DFT results

Calculations on tetragonal Sr$_{2}$SbBr(101) surface [I4$_{1}$/amd] (5.8 Å film) with DFT (r2SCAN) yield an electron affinity χ of 1.52 eV.
Calculations on orthorhombic intermetallic VPd$_{5}$ [Cmmm] with MS-PBEl yield an average DOS within approximately ±0.2 eV of the Fermi level of 1.023 states/eV per atom, a degree of spin polarisation around E$_{F}$ of 37.82 % and a maximum atom-resolved spin moment of 1.503 μB.
With MACE-MPA-0 (machine-learned potential), we obtain for a neutral S-on-Te antisite (site 1 of 2) in Li2In2STe3 [C2] (32-atom cell, from the pure elements) a formation energy E$_{f}$ of -0.37 eV.
With hybrid DFT (HSE06), we obtain for a thin film exposing the (110) face of intermetallic Ba$_{4}$Mg$_{5}$Y (about 12 Å thick (on the ordered crystal's own axes)) an electron work function of 2.58 eV.